Task: estimate the DFT (r2SCAN) result for Rh on Zr's site in Pb2ZrTiO6 [R3m] (remark: the spin is unsure).
Answer: unpaired electron number in the q = +2 state 3, unpaired electron number in the q = +1 state 2, unpaired electron number in the q = 0 state 1, unpaired electron number in the q = -1 state 0.0, unpaired electron number in the q = -5 state 0.0 and Rh site-projected magnetic moment inside the PAW augmentation sphere, defect charge +2 1.27 μ_B